process SiF(NH2)2(NHSiH3) + H2O2 → SiH3(NH2) + SiF(NH2)2(OOH) in the aqueous phase, 1 mol dm⁻³ in pure water, undissociated forms, no explicit solvent by r²SCAN-D4/SMD//B3LYP-D4 (remark: checked against only a few measurements) → Gibbs energy of reaction at 25 °C -22.1 kJ/mol
TaCl3 adsorbed on Si-terminated TaSi2(10-12) by RPBE//rev-vdW-DF2 (remark: the same calculation in rev-vdW-DF2 missed its lab check; the surface itself rearranges; may be bound too weakly, as this method favours another spin) → adsorption energy (negative if bound) -2.97 eV, formation energy (against Ta(s), HCl(g) and H2(g)) -3.16 eV
dissociative electron ionisation of an isolated MoOCl3 molecule giving neutral MoCl3, O⁺ and 2 outgoing electrons by r²SCAN-D4//ωB97X-D3(BJ) (remark: not checked against measurements) → thermochemical threshold energy at 0 K 19.99 eV
PtSbSe in P213, No. 198, crystal structure from r2SCAN by r2SCAN → ballistic conductance per area (across the (001) plane) 0.359 ×10¹⁵ S/m², ballistic conductance per area (across the (110) plane) 0.341 ×10¹⁵ S/m², ballistic conductance per area (across the (111) plane) 0.348 ×10¹⁵ S/m²
Si3N4(10-10) (β phase, NH2: 4.5 nm⁻², NH: 4.5 nm⁻²), Hf atom (in C6H18HfN3; bonded to 3 N, and to 2 N of the surface) of the adsorbed product of the step N-H* + Hf(NMe2)4 → N-Hf(NMe2)3* + HNMe2, adsorbed at an areal density of 0.76/nm² by HSE06 ΔSCF on r²SCAN+rVV10 geometries (remark: its lab check passed, but had no case like this; its calibration, in a metal, may not carry over; the product may have lower forms; less sure for a transition metal in a compound) → core-level Hf 4f7/2 binding energy (from the vacuum level of the adsorbate-free surface, calibrated to one measured line) 19.24 eV
monoclinic (P21/c) ZrO2 with Ba on 9.38% of the cation sites and compensating vacancies on 4.69% of the O sites, stress-free, one quasi-random Zr29Ba3O61 cell by r²SCAN+rVV10 (remark: not checked against measurements) → Hill bulk modulus 148 GPa, Hill shear modulus 76 GPa
AlCl3/W(110) by r²SCAN+rVV10//rev-vdW-DF2 (remark: the same calculation in rev-vdW-DF2 missed its lab check; some starts fell apart, so it may be short-lived) → adsorption energy (negative if bound) -2.73 eV, formation energy (against Al(s), HCl(g) and H2(g)) -5.86 eV
wurtzite ZnO(10-10) slab with 17.9 hydrogen atoms adsorbed per square nanometer of its initially bare face, 1.34 nm^2 surface supercell by r²SCAN+rVV10 (remark: a rebuilt layer, which a real surface needn't reach) → highest occupied level of the slab's upper half (relative to vacuum) -6.42 eV, lowest unoccupied level of the slab's upper half (relative to vacuum) -3.67 eV
S substituting for Co at the Σ5 (310)[001] symmetric tilt grain boundary in fluorite CoSi2, 1.12 solute atoms per nm² by r²SCAN + Landauer transport (remark: this method missed its lab check on pure metals' clean boundaries; a lower structure may exist; a lower, rearranged form isn't counted; may not be converged) → specific resistance added to the clean boundary's -0.14 fΩ m², specific resistance 2.21 fΩ m², mean electron reflection probability 63.7 %, Landauer conductance per area 0.2883 ×10¹⁵ S/m²
Ga-doped wurtzite Al0.67Sc0.33N with Ga on 50% of cation sites, zero stress, one Ga24Sc16Al8N48 special quasirandom structure (SQS) by PBEsol (remark: the same calculation in r2SCAN+rVV10 missed its lab check) → optical permittivity perpendicular to c 6.01, optical permittivity along c 6.26
missing O atom with 2 H atoms added, near the boundary of monoclinic HfO2(001) on amorphous SiO2, interface 1, 1.5 Å deep in the monoclinic HfO2 by r2SCAN (remark: one site in one model; the passivant doesn't stay bonded at the defect; includes a wider rearrangement of the stack; its depth differs with its charge; not checked against measurements) → binding energy (positive if bound) relative to 2 free H atoms (Fermi level at the VBM of monoclinic HfO2) 9.05 eV
amorphous indium gallium zinc oxide with an atomic ratio of In:Ga:Zn = 4:1:1, In atom (bonded to 6 O; 3.13 Å from the defect) at an O vacancy holding two H (charge 0; as two H on metals; the missing O was bonded to 3 In and 1 Ga; nearest metals In at 2.2 Å, In at 2.2 Å, In at 2.2 Å, Ga at 2.3 Å and In at 3.1 Å) by HSE06 on r²SCAN geometries (remark: such values missed their lab check, which had only other elements; a learned potential made the glass) → quadrupole coupling C_Q of ¹¹⁵In 133 MHz
gaseous ZrF3(py), name: trifluoro(pyridine)zirconium by ωB97M-V//ωB97X-D3(BJ) (remark: not checked against measurements) → adiabatic ionization energy 5.52 eV
gas-phase dissociative electron attachment e⁻ + LaCl2(NHMe) → LaCl(NHMe)⁻ + Cl by B2GP-PLYP-D3(BJ)//ωB97X-D3(BJ) (remark: not checked against measurements) → thermochemical threshold energy at 0 K 4.45 eV
heavily B-doped Si3Ge (P-4m2) with 3.12% substitution on the Ge sublattice (3.8×10²⁰ cm⁻³), neutral dopants arranged periodically in an ordered alloy, fixed undoped r2SCAN cell, without spin-orbit interaction by LAK on r²SCAN geometries (remark: the same calculation in HSE06 missed its lab check) → calculated change in the band gap (undoped host with as many holes in jellium) 0.007 eV, optical effective mass (undoped host with as many holes in jellium) 0.340 m_e, unscreened plasma energy (undoped host with as many holes in jellium) 1.24 eV
gaseous Mo(CH2CHCHCH2)3, 10 Pa in 100 Pa N2 by unimolecular rate theory on ωB97M-V//PBE0-D3(BJ) (remark: this method missed its lab check on main-group rates; the fastest channel needs a change of spin, so may be far slower; unsure, as CCSD(T) disagrees; a ground state's spin is unsure) → log10 of an upper bound on the total one-step unimolecular decomposition rate in s⁻¹ (100 °C) 0.1, log10 of an upper bound on the total one-step unimolecular decomposition rate in s⁻¹ (200 °C) 4.3, log10 of an upper bound on the total one-step unimolecular decomposition rate in s⁻¹ (300 °C) 6.0, log10 of an upper bound on the total one-step unimolecular decomposition rate in s⁻¹ (400 °C) 6.5, temperature at which an upper bound on the total one-step unimolecular decomposition rate reaches 0.01 s⁻¹ 65 °C